r²SCAN+rVV10 gives the (10$\bar{1}$7) facet of SiAsSe$_{3}$ (space group #148) (Se-terminated, with Se (out of SiSe), Si (out of SiSe), Se, As and Se beneath) a depth of empty surface states below the conduction band minimum of 0.13 eV and an azimuthally averaged tensile surface stress of 0.2 N/m.
r²SCAN+rVV10 gives the (0001) facet of BaCa$_{2}$Sb$_{2}$ (space group #164) (Ca-terminated, with Sb beneath) an azimuthally averaged tensile surface stress of 0.8 N/m.
PBE0 predicts that the Ga-Be pair (Ga$_{Al}$–Be$_{Al}$) in wurtzite aluminum nitride has a binding energy (positive if bound) for (Be$_{Al}$-Ga$_{Al}$)$^{×}$ formed from Be$_{Al}^{×}$ + Ga$_{Al}^{×}$ of 0.02 eV and a binding energy (positive if bound) for (Be$_{Al}$-Ga$_{Al}$)′ formed from Be$_{Al}$′ + Ga$_{Al}^{×}$ of 0.03 eV.
DD-RSH-CAM predicts that the O vacancy in uranyl chloride (space group #62) (4c (0.3, 0.25, 0.94)) (remark: further charges may be stable) has an E(0/+1) - E$_{VBM}$ of 1.65 eV and an E$_{CBM}$ - E(0/+1) of 3.73 eV.
r²SCAN with HSE06 band edges predicts that a Zn substitutional on Mg in magnesium selenate (space group #62) (in equilibrium with the competing phases the host would decompose into) has a ΔE$_{f}$(q = 0) with the Fermi energy at the VBM of 0.27 eV.
r²SCAN+U predicts that the (210) surface of K2NaMoF6 (space group Fm-3m) (ending in half a plane of K2F2 over NaMoF4, from the bulk band edges) has a CBM depth below vacuum of -0.03 eV.
r²SCAN predicts that CaVO3 (space group R-3c) has a net spin moment of 0.20 Bohr magnetons per atom.
r²SCAN with HSE06 band edges predicts that a Ti substitutional on Nb in tetragonal lanthanum niobate (remark: further charges may be stable) has a number of unpaired electrons per defect of charge +2 of 1, a number of unpaired electrons per defect of charge +1 of 0.00 and a number of unpaired electrons per defect of charge -1 of 0.00.